formula, case, theory, remark, "H_rel (298 K, separated reactants as zero) [kJ/mol]"
product adduct in the gas-phase ligand-exchange reaction of TaH2(CH3O)3 with SiH4 to give TaH3(CH3O)2 and SiH3OCH3, spin singlet, r2SCAN-D4//ωB97X-D3(BJ), not checked against measurements, 25.5
the reactant complex of the gas-phase protolysis Hf(N(CH3)2)3Cp + CH3OH → Hf(N(CH3)2)3(CH3O) + CpH, singlet, PBE0-D3(BJ)//ωB97X-D3(BJ), not checked against measurements, -27.8